DFT results

compound & space group & theory & result \\
\hline
Pd6CuSb2 & C2/m & r2SCAN & bandgap calculated with spin–orbit coupling (SOC) 0.00 eV \\
monoclinic Sr$_2$InF$_7$ & P2$_1$/c & HSE06 & computed direct band gap 7.48 eV; bandgap calculated with spin–orbit coupling (SOC) 7.48 eV \\
rhombohedral K$_2$Po(OH)$_6$ & R$\bar{3}$ & r2SCAN & NN O–H separation 0.98 Å; NN Po–O separation 2.26 Å; NN K–O separation 2.81 Å \\
NiAl5 & I4/mcm & r2SCAN & imaginary dielectric function ε$_2$ (interband only) at 3 eV 21; imaginary dielectric function ε$_2$ (interband only) at 5 eV 5.8 \\
Eu4Ir & I41/amd & r2SCAN & magnetization M 5.86 μB per atom \\
trigonal ZnPtPuO$_6$ & P$\bar{3}$1c & r2SCAN & magnitude of the spin contribution to the plutonium magnetic moment in the presence of SOC 1.97 Bohr magnetons \\
orthorhombic niobium hemicarbide & Pbcn & r2SCAN & average QTAIM charge of Nb 0.99 e; average QTAIM charge of C -1.98 e \\
cubic CrPS & P2$_1$3 & r2SCAN & elastic tensor component C$_{11}$ 233 GPa; elastic tensor component C$_{12}$ 43.8 GPa; elastic tensor component C$_{44}$ 62.6 GPa \\
Gd6AmO12 & R-3 & r2SCAN & mean Bader basin volume V$_{Bader}$ of Gd 14.7 Å^3; mean Bader basin volume V$_{Bader}$ of Am 14.1 Å^3; mean Bader basin volume V$_{Bader}$ of O 14.5 Å^3 \\
Ru & Fmm2 & r2SCAN & resistivity × MFP, worst axis 10.3 ×10⁻¹⁶ Ω m² \\
triclinic CrSO$_4$·5H$_2$O & P$\bar{1}$ & r2SCAN+U+rVV10 & mean Bader basin volume V$_{Bader}$ of Cr 10.7 Å^3; mean Bader basin volume V$_{Bader}$ of H 1.7 Å^3; mean Bader basin volume V$_{Bader}$ of S 3.6 Å^3; mean Bader basin volume V$_{Bader}$ of O 16.6 Å^3 \\
triclinic C$_{13}$H$_{19}$Cl$_2$NO & P$\bar{1}$ & r2SCAN+rVV10 & NN H–N separation 1.04 Å; NN C–H separation 1.08 Å; NN C–O separation 1.22 Å; d$_{NN}$(C–C) 1.38 Å; NN C–Cl separation 1.73 Å; NN H–Cl separation 2.05 Å \\